First-principles data

third intermediate in the aqueous cleavage of the Si-O bond of SiF3-OB(OH)2 (a cluster model of borosilicate glass) by F⁻, 3 further explicit waters, etchant at 1 mol/L, associative path; at this point: adduct by ωB97M-V/SMD//B3LYP-D4 → WBI(Si–O_leaving) 0.30, IAO partial charge of the central Si 1.99 e, leaving-oxygen IAO charge -0.70 e
the second intermediate in the aqueous cleavage of the Si-O bond of Si(OH)2F-OSiH3 (a cluster model of SiO2) by acid hydrolysis with H3O⁺, 6 further explicit waters, etchant at 1 mol/L, associative path; at this point: adduct by ωB97M-V/SMD//B3LYP-D4 → WBI(Si–O_leaving) 0.51, IAO partial charge of the central Si 1.91 e, leaving-oxygen IAO charge -1.00 e
first transition state in the aqueous cleavage of the Si-O bond of Si(OH)F2-OSiH3 (a cluster model of SiO2) by water (helped by acetic acid), 3 further explicit waters, etchant at 1 mol/L, associative path; at this point: Si-O forms by ωB97M-V/SMD//B3LYP-D4 → WBI(Si–O_leaving) 0.74, IAO partial charge of the central Si 2.00 e, leaving-oxygen IAO charge -1.02 e, WBI(Si–O, forming) 0.22
third transition state in the aqueous cleavage of the Si-O bond of Si(OH)3-OPO(OH)2 (a cluster model of phosphosilicate glass) by acid hydrolysis with H3O⁺, 3 further explicit waters, etchant at 1 mol/L, associative path; at this point: Si-O breaks by ωB97M-V/SMD//B3LYP-D4 → WBI(Si–O_leaving) 0.30, IAO partial charge of the central Si 1.90 e, leaving-oxygen IAO charge -0.99 e
first intermediate in the aqueous cleavage of the Si-O bond of Si-OH at a corner of the cage Si4O6, whose other corners bear H (a cluster model of SiO2) by F⁻, 3 further explicit waters, etchant at 1 mol/L, associative path; at this point: adduct by ωB97M-V/SMD//B3LYP-D4 → WBI(Si–O_leaving) 0.72, IAO partial charge of the central Si 1.90 e, leaving-oxygen IAO charge -0.86 e, Wiberg bond order of the new Si–F bond 0.51
first transition state in the aqueous cleavage of the Si-O bond of Si(OH)3-OC2H5 (a cluster model of deposited SiO2) by F⁻, 3 further explicit waters, etchant at 1 mol/L, associative path; at this point: Si-F forms by ωB97M-V/SMD//B3LYP-D4 → WBI(Si–O_leaving) 0.63, IAO partial charge of the central Si 1.89 e, leaving-oxygen IAO charge -0.79 e, WBI(Si–F, forming) 0.25
first intermediate in the aqueous cleavage of the Si-O bond of Si(OH)3-OSiH3 (a cluster model of SiO2) by HF with acetic acid, 3 further explicit waters, etchant at 1 mol/L, its parts already together, associative path; at this point: adduct by ωB97M-V/SMD//B3LYP-D4 → WBI(Si–O_leaving) 0.53, IAO partial charge of the central Si 1.91 e, leaving-oxygen IAO charge -1.02 e, Wiberg bond order of the new Si–F bond 0.49
SiO2 model cluster Si(OH)F2-OSi(OH)3 at the second transition state of its silicon–oxygen bond scission by HF in aqueous medium, 3 further explicit waters, etchant at 1 mol/L, associative path; at this point: H transfer by ωB97M-V/SMD//B3LYP-D4 → WBI(Si–O_leaving) 0.45, IAO partial charge of the central Si 2.03 e, leaving-oxygen IAO charge -0.92 e